DFT results

At the r2SCAN+rVV10//rev-vdW-DF2 level, HCHO(ads) → HCO(ads) + H(ads) on the Rh(211) surface (remark: not checked against measurements; the slab's lower magnetic state isn't used) shows a reaction energy for separately adsorbed reactants and products of -0.66 eV.
According to r2SCAN+rVV10, the reaction NH2* + aniline → NHPh* + NH3 on AlN(0001) fully covered by NH2 and NH3 in a 3:1 ratio, one per top Al site (slab cell with a surface area of 1.00 nm²) (remark: not checked against measurements; other bonds change too; the polar slab has an unscreened field) has an E(separated products) − E(separated reactants) of 0.35 eV and a by-product desorption energy of 0.34 eV.
According to optB88-vdW//rev-vdW-DF2, cleavage of hydrogen from surface-bound CHOH, with HCO and H both staying adsorbed, on tetragonal MoSi2(112) terminated by silicon (remark: not checked against measurements; the surface itself rearranges) has a reaction energy for separately adsorbed reactants and products of -0.64 eV.
According to r2SCAN+rVV10//rev-vdW-DF2, OH(a) → H(a) + O(a) on the (10-15) face of ruthenium precovered with oxygen at 8.9 atoms/nm² (lateral cell area: 1.35 nm²) (remark: not checked against measurements; the layer rearranges into a higher form than its reference, and a lower one may exist; the search may have missed a lower arrangement of the layer) has a reaction energy for separately adsorbed reactants and products of 0.68 eV.
At the optB88-vdW//rev-vdW-DF2 level, the reaction AlH(N(CH3)2)* → AlH* + N(CH3)2* on Al-terminated θ-CuAl2(001) (remark: this method puts whole depositions too far uphill) shows a reaction energy for separately adsorbed reactants and products of 0.51 eV.
According to RPBE//rev-vdW-DF2, CH3C(CH2)CH3(ads) → CH3C(CH)CH3(ads) + H(ads) on the W(110) surface (remark: not checked against measurements) has a reaction energy for separately adsorbed reactants and products of -0.48 eV.
According to r2SCAN+rVV10//rev-vdW-DF2, the reaction Ni(Me-amd)* → Ni(CH3NC(CH3)NCH2)* + H* on Al/Ni-terminated NiAl(110) (Me-amd: N,N'-dimethylacetamidinate) (remark: this method puts whole depositions too far uphill) has a reaction energy for separately adsorbed reactants and products of 0.25 eV.
According to RPBE//rev-vdW-DF2, the reaction Hdmap* → dmap* + H* on Cu(111) (Hdmap: 1-dimethylamino-2-propanol, dmap: 1-dimethylamino-2-propoxide) (remark: not checked against measurements) has a reaction energy for separately adsorbed reactants and products of 0.12 eV.
At the RPBE//rev-vdW-DF2 level, the reaction Al(N(CH3)2)2(acac)* → Al(N(CH3)2)(acac)* + N(CH3)2* on Al-terminated RuAl(100) (acac: acetylacetonate) (remark: this method puts whole depositions too far uphill) shows a reaction energy for separately adsorbed reactants and products of -0.08 eV.
At the optB88-vdW//rev-vdW-DF2 level, the decomposition HCO* → CO* + H* over Si-terminated IrSi(011), indexed with b < a < c (remark: not checked against measurements) shows a reaction energy for separately adsorbed reactants and products of -0.07 eV.
At the ωB97M-V//r2SCAN+rVV10 level, the ligand transfer O* + TiF4 → O-TiF3* + F*, which hands F to a top Zn atom (originally bonded to 3 O) on clean w-ZnO(10-10) (A = 1.34 nm² per surface cell) (remark: not checked against measurements; the ligand ends on another atom) shows an energy of the product relative to the separated reactants of -2.50 eV.
At the r2SCAN+rVV10 level, the reaction Si-O + HF → Si-F + H-O of one molecule with one Si-O bond in a-SiO2 with a low mass density (for one representative 1.62 Å Si–O bond, attacked Si coordinated by 4 O, leaving O by 2 Si, Si–O–Si angle 125°) (remark: this method missed its lab check on reaction energies; the glass is a bond-switching model; the attacked bond doesn't fully break) shows a ΔEr with respect to the isolated gas molecule and the empty glass host (exothermic if < 0) of 0.54 eV.